Calculated properties

Formula; System; Theory; Remark; Transition-state energy relative to the separated reactants [eV]; Activation energy from the adsorbed state [eV]; Adsorbed-product state energy with respect to the isolated reactants [eV]
amorphous HfO2 surface with an OH density of 6.7 nm⁻²; "reaction [C2H3O2]* + Hf(MeCp)2Me(OMe) → Me* + [C2H3O2]Hf(MeCp)2(OMe)* (Hf(MeCp)2Me(OMe) = methoxo(methyl)bis(methylcyclopentadienyl)hafnium) at a full inhibitor layer of acetic acid (bound by AcOH + OH* → C2H3O2* + H2O; 6.7 per nm²), supercell area of 1.19 nm²"; optB88-vdW//r²SCAN+rVV10; "not checked against measurements; one patch of a glass that a learned potential made; other bonds change too"; 0.82; 1.97; 0.65